First-principles data

Task: estimate the PBEsol+D3(BJ) result for a (010)-oriented slab of Al3Zn2 (≈14-Å-thick layer, film plane {110} in the underlying cubic frame).
Answer: work function 4.07 eV

Q: What does vdW-DF-cx give for a 2D sheet of monoclinic WNbTe4 (#8) (1-layer)?
A: The work function is 5.06 eV.

Q: What does LDA give for the (100) surface plane of monoclinic CoFe4 (#12) (6.9 Å thick) (remark: doubtful)?
A: The work function is 4.61 eV.

Task: estimate the PBEsol result for the (11-20) surface plane of hexagonal AlB2 (#191) (4.5 Å thick).
Answer: work function 5.03 eV

Q: What does revPBE give for a sheet of TaWS4?
A: The work function is 5.78 eV.

Q: What does PBEsol give for the (100) surface of MgSc2Ga2 (P4/mbm) (10.8 Å film)?
A: The work function is 3.61 eV.

Task: estimate the PBEsol result for the (11-20) surface plane of rhombohedral Ba2N (#166) (9.9 Å thick).
Answer: work function 2.18 eV

Q: What does r2SCAN+D3(BJ)-ATM give for a Br-for-Te substitution in a sheet of Y2Te2Se (1 out of 14) (remark: doubtful)?
A: The work function is 5.05 eV.

Q: What does PBEsol give for the (010) surface of TiNbSi4 (Amm2) (7.0 Å film)?
A: The work function is 4.61 eV.

Task: estimate the PBE result for the (001) surface plane of rocksalt NiO (8.4 Å thick) (remark: not the ground state).
Answer: work function 4.40 eV
In experiments on NiO (NaCl type, Fm-3m), the work function is 5.55 eV.

Task: estimate the PBEsol result for Bi substituting for S (next to 1 Nb and 2 W) in a sheet of NbW2S6 (1 in 30) (remark: doubtful).
Answer: work function 5.73 eV

Q: What does PBE give for the (11-20) surface plane of trigonal CaGe2 (#164) (18.3 Å thick) (remark: doubtful: the k-mesh, or the interpolation on it, may be too coarse)?
A: The work function is 3.87 eV.

Q: What does LDA give for a (110)-oriented slab of In (around 13 angstroms thick, outermost indium swapped out for tantalum)?
A: The work function is 4.96 eV.

Q: What does PBEsol give for a (001) film of SrO (about 13 Å thick, with Co for the outermost Sr)?
A: The work function is 5.61 eV.

Q: What does r²SCAN give for a 2D sheet of rhombohedral PtPdSTe (#160) (4-layer) (remark: doubtful)?
A: The work function is 5.73 eV.

Q: What does PBEsol give for the (001) surface plane of fcc Rh (15.2 Å thick)?
A: The work function is 5.21 eV.
Experimentally, Rh (fcc, Fm-3m) has a work function of 4.8 eV (photoelectric).

Q: What does r²SCAN give for the (110) surface plane of tetragonal Al3NiRu (#107) (4.3 Å thick)?
A: The work function is 4.67 eV.

Task: estimate the PBEsol result for a (001)-oriented slab of Mo (around 11 angstroms thick, outermost molybdenum swapped out for titanium).
Answer: work function 3.41 eV

Task: estimate the LDA result for the (001) surface plane of nisbite (NiSb2) (5.8 Å thick).
Answer: work function 4.63 eV

Q: What does PBE give for the (11-20) surface plane of rhombohedral InB3P2Sb2 (#160) (5.6 Å thick)?
A: The work function is 4.98 eV.

Task: estimate the PBE result for the (110) surface plane of tetragonal Ti2CN (#123) (8.5 Å thick).
Answer: work function 3.46 eV

Task: estimate the PBE result for the (10-10) surface of YIn2N3 (P-3m1) (8.9 Å film).
Answer: work function 4.81 eV

Task: estimate the PBE result for the (11-20) surface plane of rhombohedral EuGdO2 (#160) (5.7 Å thick).
Answer: work function 2.56 eV

Task: estimate the PBEsol result for the (010) surface of NiAl3 (C2/m) (6.9 Å film).
Answer: work function 4.22 eV

Task: estimate the PBEsol result for the (10-10) surface plane of rhombohedral NbTiC2 (#166) (5.4 Å thick).
Answer: work function 4.08 eV

Task: estimate the rVV10 result for the (001) surface plane of monoclinic CoAs2 (#14) (8.0 Å thick).
Answer: work function 5.01 eV

Task: estimate the LDA result for a (001)-oriented slab of TiSi (around 10 angstroms thick, outermost silicon swapped out for carbon).
Answer: work function 3.43 eV

Task: estimate the revPBE result for a sheet of VOCl.
Answer: work function 5.20 eV

Task: estimate the PW91 result for the (001) surface plane of FeSi-type CoSi (4.4 Å thick).
Answer: work function 4.67 eV
In the lab, CoSi (P213) shows a work function of 4.87 eV (polycrystal).

Q: What does r²SCAN give for the (100) surface plane of orthorhombic NiIrTi2Si2 (#31) (7.4 Å thick)?
A: The work function is 4.55 eV.

Q: What does PBE+rVV10L give for the (001) surface plane of fcc Pt (9.9 Å thick)?
A: The work function is 5.74 eV.
In the lab, Pt (Fm-3m) shows a work function of 5.3 eV (in vacuum).

Q: What does rev-vdW-DF2 give for the (11-20) surface of TaMoN2 (P63/mmc) (7.3 Å film)?
A: The work function is 4.29 eV.